hexagonal Ta2V3Si in No. 194
functional: revTPSS
calculated density: 10.47 g/cm3
Fermi-level density of states: 0.89 per eV per atom

RbPO2F2 in Pnma
functional: DFT-r2SCAN
calculated density: 3.09 g/cm3
energy relative to competing phases: -2 meV/atom
atomization energy per atom: 4.62 eV per atom